Simulation summary

- WTeSe (space group P-3m1, trigonal), temperature: 900, carriers: electrons, doping: 19: AMSET, without screening, in r2SCAN with spin-orbit coupling mobility of electrons at 900 K by AMSET 62 cm²/(V s), Seebeck coefficient with 10¹⁹ electrons per cm³ at 900 K by AMSET -554 μV/K